DFT results

Calculations on a C atom (bonded to 3 H and N; one of 8 alike) of intact adsorbed Zr(NMe2)4 on hydroxylated m-HfO₂(1̄11) with terminal and bridging OH coverages of 2.3 and 2.3 nm⁻² (surface coverage 0.76 nm⁻²) with r2SCAN ΔSCF on r2SCAN+rVV10 geometries (remark: not checked against measurements; at best metastable, as a reacted form is lower) yield a core-level C 1s binding-energy shift (relative to C bonded to 3 H and N in gaseous Zr(NMe2)4) of -0.72 eV, an initial-state part of the C 1s shift (relative to C bonded to 3 H and N in gaseous Zr(NMe2)4) of 0.45 eV and a final-state (screening) part of the C 1s shift (relative to C bonded to 3 H and N in gaseous Zr(NMe2)4) of -1.17 eV. With PBEsol ΔSCF on r2SCAN+rVV10 geometries, we obtain for a C atom (bonded to N and 2 C, and to Mo of the surface; C-N 1.40 Å, C-C 1.41 to 1.45 Å, C-surface Mo 2.19 Å) of intact adsorbed benzotriazole on adsorbate-free Mo(110) (surface coverage 0.89 nm⁻²) (remark: not checked against measurements) a core-level C 1s binding-energy shift (relative to C bonded to N and 2 C in gaseous benzotriazole, 1.38, 1.40 and 1.41 Å from its heavy neighbours, after adding the adsorbate-free surface's work function) of -1.01 eV. Calculations on a C atom (in C7H9O2Si; bonded to H and 2 C; one of 5 alike) of the adsorbed product of the step O-SiPh(OMe)2* + H2O → O-SiPh(OH)(OMe)* + MeOH (earlier: SiPh(OMe)3 binds at O-H and loses OMe as MeOH) on SiO₂ (amorphous, 4.1 surface OH per nm²) (surface coverage 0.69 nm⁻²) with PBEsol ΔSCF on r2SCAN+rVV10 geometries (remark: not checked against measurements; one small patch, and a learned potential made the glass; the surface is metastable, as it has a lower form; the product may have lower forms) yield a core-level C 1s binding-energy shift (relative to C bonded to H and 2 C in gaseous SiPh(OMe)3, 1.39 and 1.40 Å from its heavy neighbours) of -0.34 eV. Calculations on a C atom (bonded to 3 H and N; one of 6 alike) of intact adsorbed HfCp(NMe2)3 on bare Ru(0001) (coverage 0.99 per nm²) with RPBE ΔSCF on r2SCAN+rVV10 geometries (remark: not checked against measurements) yield a core-level C 1s binding-energy shift (relative to C bonded to 3 H and N in gaseous HfCp(NMe2)3, after adding the adsorbate-free surface's work function) of -0.15 eV. Calculations on C at the Al position adjacent to a missing O atom in α-alumina (No. 167) (charge +3, atom: C with 3 O at 1.29 to 1.30 Å, part of the defect) with PBEsol ΔSCF on r2SCAN geometries (remark: such values missed their lab check; less sure, as charge may have moved towards the hole) yield a core-level C 1s binding-energy shift (relative to C on Al's site at charge +1) of 0.67 eV.